Computed values

Mg₂PtCu (Pmmm, orthorhombic) | r²SCAN | plasma frequency 6.99 eV | rms Fermi velocity 10.0 ×10⁵ m/s | resistivity times mean free path 10.5 ×10⁻¹⁶ Ω m² | lowest plasma frequency 6.15 eV | highest plasma frequency 7.51 eV | resistivity times mean free path along best axis 9.55 ×10⁻¹⁶ Ω m²
La₃RhAl₃Ge₂ (P6̄2m, hexagonal) | r²SCAN | plasma frequency 2.46 eV | rms Fermi velocity 4.16 ×10⁵ m/s | resistivity times mean free path 34.8 ×10⁻¹⁶ Ω m² | lowest plasma frequency 2.22 eV | highest plasma frequency 2.88 eV | resistivity times mean free path along best axis 23.1 ×10⁻¹⁶ Ω m²